FeRuSi in P-62m | r²SCAN | formation energy -0.34 eV per atom
Mn3Se2S in P6_3/mmc | r²SCAN+rVV10 | formation energy -0.98 eV per atom
Na3Mn2P3 in P2_1/m | r²SCAN | formation energy -0.51 eV per atom
TeO3 in P6/mmm, no spin | r²SCAN | formation energy -0.83 eV per atom; vs observed: TeO3 (R-3c): formation enthalpy = -348 kJ/mol (298 K)
calcite-type strontium carbonate | r²SCAN | formation energy -2.41 eV per atom; vs observed: SrCO3 (strontianite, Pnma): formation enthalpy = -1218.7 kJ/mol (298 K)
Sc6MnNi in Amm2 | r²SCAN | formation energy -0.13 eV per atom
YCoTiI7 in P-1 | r²SCAN+U+rVV10 | formation energy -1.00 eV per atom
Sr2Hf2S7 in C2/m | r²SCAN+rVV10 | formation energy -1.74 eV per atom
Hf4S5 in Cm | r²SCAN+rVV10 | formation energy -1.71 eV per atom
YBiCo2Se5 in P2_1/m | r²SCAN+rVV10 | formation energy -0.81 eV per atom
Cs2Au2CdBi2 in C2/m | r²SCAN | formation energy -0.37 eV per atom
VNiSi in Pnma | r²SCAN | formation energy -0.62 eV per atom
CdMn2S3 in Cc | r²SCAN | formation energy -1.01 eV per atom
LiSc2O3 in Cmmm | r²SCAN | formation energy -3.21 eV per atom
Ba2VWO6 in Fm-3m | HSE06 | formation energy -2.76 eV per atom
YPaIr in Pnma | r²SCAN | formation energy -0.70 eV per atom
Li5CuO3 in P3m1 | r²SCAN | formation energy -1.62 eV per atom
CeTm2O4 in C2/m | r²SCAN+U | formation energy -3.69 eV per atom
Ru3Ge in Pnma | r²SCAN | formation energy 0.09 eV per atom
ordered MgSe0.6S0.4 in Cmc2_1 | r²SCAN+rVV10 | formation energy -1.53 eV per atom
SrMoSiO6 in Pc | r²SCAN | formation energy -2.81 eV per atom
Sc2Re in Pm | r²SCAN | formation energy -0.15 eV per atom
CrCoSi in Pnma | r²SCAN | formation energy -0.38 eV per atom
BaMgTe3 in P21/c | r²SCAN | formation energy -1.20 eV per atom
Sr2Ge2Si in P2_1/m | r²SCAN | formation energy -0.56 eV per atom
ZnPdGa2Te5 in P1 | r²SCAN+rVV10 | formation energy -0.39 eV per atom
PtAgC in P-3m1 | r²SCAN | formation energy 0.29 eV per atom
TaNb2O5 in P-1 | r²SCAN | formation energy -2.73 eV per atom
CaMnHf2Se6 in Cmc21 | r²SCAN | formation energy -1.49 eV per atom
Y2ZrN2S2 in C2/m | r²SCAN+rVV10 | formation energy -2.17 eV per atom
UNb3 in P21/m | r²SCAN | formation energy -0.01 eV per atom
rock-salt scandium nitride in Fm-3m | r²SCAN | formation energy -2.18 eV per atom; vs observed: formation enthalpy = -284.5 kJ/mol (single crystal, 298 K)